We ran RPBE on r2SCAN geometries on amorphous W39Si23N38 with one W atom replaced by Sn (unweighted average over sites) (remark: not checked against measurements; a learned potential made the glass; only 2 sites gave a value; sites were chosen for an easy hop of the host's atom) and found that its E_b(solute–V_W), neighbouring pair, positive for attraction is 0.67 eV.
When Rh on W's site in amorphous W39Si23N38 (mean over sites) is calculated with PBEsol on r2SCAN geometries (remark: not checked against measurements; a learned potential made the glass; only 1 site gave a value; sites were chosen for an easy hop of the host's atom), the E_b(solute–V_W), neighbouring pair, positive for attraction is 0.55 eV and the vacancy-hop activation energy relative to W self-diffusion (migration barrier difference minus binding energy) is -0.05 eV.
When Li on W's site in amorphous Ni55W45 (mean over sites) is calculated with PBEsol on r2SCAN geometries (remark: not checked against measurements; a learned potential made the glass; only 1 site gave a value; sites were chosen for an easy hop of the host's atom), the E_b(solute–V_W), neighbouring pair, positive for attraction is 0.01 eV and the migration barrier into a neighboring W vacancy is 0.19 eV.
When Ti on W's site in amorphous Ru46W28N26 (mean over sites) is calculated with r2SCAN meta-GGA (remark: not checked against measurements; a learned potential made the glass; only 2 sites gave a value; sites were chosen for an easy hop of the host's atom), the E_b(solute–V_W), neighbouring pair, positive for attraction is -0.16 eV, the migration barrier into a neighboring W vacancy is 0.66 eV and the vacancy-hop activation energy relative to W self-diffusion (migration barrier difference minus binding energy) is -0.48 eV.
When amorphous W36Si14N50 with one W atom replaced by Pt (unweighted average over sites) is calculated with r2SCAN meta-GGA (remark: not checked against measurements; a learned potential made the glass; only 1 site gave a value; sites were chosen for an easy hop of the host's atom), the E_b(solute–V_W), neighbouring pair, positive for attraction is 0.65 eV.